Simulation summary

| compound | case | method | remark | core-level As 3d5/2 binding-energy shift (relative to the substrate's own line) [eV] |
|---|---|---|---|---|
| GaAs(110) (clean surface) | surface As atom (bonded to 2 Ga and As; 1.0 Å above the adsorbate-free surface's top heavy atom) beside reacted N2O (split into N2 (with no bond to the surface) and O (on Ga)), θ = 0.74 nm⁻² | HSE06 ΔSCF on r²SCAN+rVV10 geometries | its lab check passed, but had no case like this; other products may be lower | 0.02 |